Simulation summary

LDA predicts that a (100)-oriented surface of Al2Ca3GaSb in Imm2 (6.5 Å thin film) has a work function of 3.66 eV.

PW91 gives a (11-20)-oriented surface of CdPb in P-6m2 (6.8 Å thin film) a work function of 3.47 eV.

RPBE predicts that a (010)-oriented surface of Si4TiW in Amm2 (5.0 Å thin film) has a work function of 4.56 eV.

r²SCAN predicts that a sheet of Ta3CrTe4Se4 (remark: not the ground state) has a work function of 4.87 eV.

revPBE gives a (100)-oriented surface of MnP-type nickel monosilicide (10.4 Å thin film) a work function of 4.62 eV. In experiments on NiSi (Pnma), the work function is 4.82 eV.

optB88-vdW predicts that a (110)-oriented surface of Ta3Ti in Fm-3m (4.7 Å thin film) has a work function of 4.13 eV.

PW91 predicts that P substituting for C in a sheet of C (2.08% P) (remark: doubtful) has a work function of 4.41 eV.

GGA-PBE gives a (100)-oriented surface of TaW in Cmmm (9.7 Å thin film) a work function of 4.00 eV.

GGA-PBEsol predicts that a (100)-oriented surface of Co2FeNi3 in C2/m (8.0 Å thin film) has a work function of 5.08 eV.

PBEsol+D3(BJ) gives a (001)-oriented surface of clinocervantite (antimony dioxide) (9.1 Å thin film) a work function of 6.29 eV.

LDA predicts that a (110)-oriented surface of Al2Cu in Immm (11.3 Å thin film) has a work function of 4.19 eV.

GGA-PBEsol gives a (101)-oriented surface of anti-ThCr2Si2-type BiGd2O2 (11.2 Å thin film) a work function of 2.25 eV.

GGA-PBE gives a (110)-oriented surface of CuIrNiRu in Pmm2 (4.4 Å thin film) a work function of 5.00 eV.

r²SCAN gives V_Ge⁰ (5-fold site) in a sheet of ordered GeS0.5Se0.5 (periodic cell with 36 atoms) a work function of 4.85 eV.

r²SCAN predicts that a (0001)-oriented surface of hcp copper in P6_3/mmc (4.1 Å thin film) has a work function of 4.79 eV. Experiment gives Cu (Fm-3m) a work function of 4.6 eV (typical value).

PW91 predicts that a (100)-oriented surface of BaO4RuSr in I4mm (7.8 Å thin film) has a work function of 2.56 eV.